{"compound": "Fe-Ir-Zn compound Fe2Ir3Zn", "space_group": "P4/mmm", "method": "r2SCAN", "resistivity × MFP, worst axis [×10⁻¹⁶ Ω m²]": 22.4, "charge-current spin polarization Pj [%]": 50}
{"compound": "Cs2TlVI6 (cesium thallium vanadium iodide)", "space_group": "C2/m", "method": "r²SCAN+U+rVV10", "hole effective mass perpendicular to the bc plane [m_e]": 3.7, "hole effective mass along [010] [m_e]": 4.1, "c-axis hole mass mh,c [m_e]": 7.5}